- second intermediate in the aqueous cleavage of the Si-B bond of SiF3-BH3⁻ (a cluster model of boron-doped silicon) by HF2⁻, 3 further explicit waters, etchant at 1 mol/L, associative path; at this point: adduct: ωB97M-V/SMD//B3LYP-D4 (remark: continuum solvation is poor at so high a charge) Si-B Wiberg bond order (bond to the leaving group) 0.36, intrinsic atomic orbital charge on the central Si 1.98 e, intrinsic atomic orbital charge on the leaving B -0.31 e
- second transition state in the aqueous cleavage of the Si-B bond of SiF3-BH3⁻ (a cluster model of boron-doped silicon) by HF, 3 further explicit waters, etchant at 1 mol/L, associative path; at this point: H transfer: ωB97M-V/SMD//B3LYP-D4 Si-B Wiberg bond order (bond to the leaving group) 0.91, intrinsic atomic orbital charge on the central Si 1.77 e, intrinsic atomic orbital charge on the leaving B -0.67 e